{"formula": "HfPt4S4Se6", "sg": "C2/m", "xc": "r2SCAN", "calculated smallest direct gap [eV]": 0.760}
{"formula": "GaAl2As2Sb", "sg": "Imm2", "case": "(010) surface, 18.5 Å film", "xc": "r2SCAN", "calculated smallest direct gap [eV]": 1.491}
{"formula": "ScTeI", "sg": "No. 59", "case": "freestanding sheet, number of layers: 3", "xc": "mTASK", "calculated smallest direct gap [eV]": 1.809}
{"formula": "SnZrBr₆", "sg": "No. 12", "case": "freestanding sheet, number of layers: 2", "xc": "MGGAC", "calculated smallest direct gap [eV]": 2.156}